Formula  Space group  Case  Functional  Remark  Result
Ra2Si  Fm-3m  (111) face, 9.3 Å film  HSE  -  VBM depth below vacuum 2.1 eV
Na2BaSiSe4  I-42m  (100) face, 3.7 Å film  HSE12s  -  conduction band minimum below the vacuum level 3.4 eV
Y4Ru3Ni  I4/mmm  (100) face, 4.7 Å film  HSE  doubtful: it includes the strain energy of another functional's geometry  surface formation energy 1.5 J/m²
Ba2PbF6  Immm  (001) face, 12.8 Å film  GGA-PBEsol  -  surface formation energy 0.5 J/m²
In4GaAl3Sb8  R3m  lead dopant on an indium site (site 1 of 2), 1 in 8  LDA  doubtful: it includes the strain energy of another functional's geometry  energy of substitution 0.9 eV
MoNiAs  P-62m  lead dopant on an arsenic site (3-fold site), 1 in 9  r²SCAN  -  energy of substitution 2.9 eV
NbMoCr2N2  P4mm  -  WC  -  near-Fermi-level density of states (DOS, window half-width ≈ 0.4 eV) 0.512 states/eV per atom
silver tetracyanoborate (AgBC4N4)  P-43m  aluminum dopant on a carbon site, 1 in 16  HSE  doubtful: it includes the strain energy of another functional's geometry  energy of substitution 3.5 eV
Ag12InSn3  P4/mmm  -  AM05  -  near-Fermi-level density of states (DOS, window half-width ≈ 0.4 eV) 0.327 states/eV per atom
UPt2Sn  P63/mmc  (11-20) surface, 6.2 Å film  GGA-PBEsol  -  mean NN distance 2.688 Å; extent of the slab's atomic coordinates along the surface normal 4.514 Å; shortest interatomic distance d_min 2.638 Å
SrCaAuN  Cmcm  (001) surface, 9.8 Å film  rMS-RPBEl  doubtful  workfunction 2.8 eV
Ni8Al  I4/mmm  (001) face, 7.0 Å film  HISS  doubtful: the run may have ended in a false, metastable or unconverged electronic or spin state  magnetization M 0.8 Bohr magnetons per atom